alpha-quartz O2Si (P3221), germanium atom occupying a silicon lattice site paired with a carbon atom occupying a silicon lattice site, charge 0, C1 symmetry, local vibrational mode: the 5th highest of 5, in a phonon gap / r²SCAN (remark: may lie within the host's longitudinal optical band) / share of the mode's kinetic energy (on an O 1.40 Å from the defect's C, the lower in share of 2 such): 0.04
gallium nitride GaN, nitrogen interstitial paired with a hydrogen interstitial, charge 0, C1 symmetry, local vibrational mode: the 3rd highest of 8, a bend or wag of H across its bond to N / r²SCAN / share of the mode's kinetic energy (on the defect's H): 0.93 / share of the mode's kinetic energy (on an N 1.02 Å from the defect's H): 0.04 / angle of the motion from the c axis (for the defect's H): 49 degrees
indium gallium zinc oxide InGaZnO4 (P2/m), silicon atom occupying a gallium lattice site paired with a nitrogen atom occupying an oxygen lattice site, Ga and Zn ordered in rows, charge 0, C1 symmetry, local vibrational mode: the highest of 4, shared by the defect's N and Si / r²SCAN / share of the mode's kinetic energy (on the defect's N): 0.66 / share of the mode's kinetic energy (on the defect's Si): 0.30
Si, hydrogen interstitial paired with zinc on a lattice site, charge 0, C1 but nearly Cs symmetry, local vibrational mode: the highest of 2, mainly a stretch of Si-H / r²SCAN / share of the mode's kinetic energy (on the defect's H): 0.98 / share of the mode's kinetic energy (on a Si 1.49 Å from the defect's H): 0.02 / angle of the motion from a ⟨111⟩ direction (for the defect's H): 4 degrees
aluminum nitride AlN, carbon interstitial, charge +4, C3v symmetry, local vibrational mode: the 2nd highest of 2, mostly of atoms other than the defect's C / r²SCAN / share of the mode's kinetic energy (on an N 1.38 Å from the defect's C, the highest in share of 3 such): 0.33 / share of the mode's kinetic energy (on an N 1.38 Å from the defect's C, the 2nd highest in share of 3 such): 0.33 / share of the mode's kinetic energy (on an N 1.38 Å from the defect's C, the 3rd highest in share of 3 such): 0.32
beta-N4Si3, hafnium atom occupying a silicon lattice site paired with a carbon atom occupying a silicon lattice site, charge -3, C1 symmetry, local vibrational mode: the highest of 2 found about its light atoms, mainly a stretch of N-C / r²SCAN (remark: the defect has a further local mode, which wasn't calculated) / share of the mode's kinetic energy (on the defect's C): 0.60 / share of the mode's kinetic energy (on an N 1.38 Å from the defect's C): 0.31 / share of the mode's kinetic energy (on an N 1.43 Å from the defect's C): 0.04 / angle of the motion from the c axis (for the defect's C): 55 degrees
monoclinic HfO2, hydrogen interstitial paired with a hydrogen interstitial, charge 0, C1 symmetry, local vibrational mode: the 3rd highest of 4, a rattling of H2 mixed with its rotation, which is far from harmonic / r²SCAN / share of the mode's kinetic energy (on one of the defect's two H): 0.91 / share of the mode's kinetic energy (on the other of the defect's two H): 0.07
4H-CSi, oxygen interstitial paired with an oxygen interstitial, 4H polytype, charge 0, Cs symmetry, local vibrational mode: the highest of 4 / r²SCAN / share of the mode's kinetic energy (on a C 1.39 Å from the defect's O): 0.53 / share of the mode's kinetic energy (on the defect's O with the shorter distance to its nearest C): 0.24 / share of the mode's kinetic energy (on the defect's O with the longer distance to its nearest C): 0.20 / angle of the motion from the c axis (for the defect's O with the shorter distance to its nearest C): 22 degrees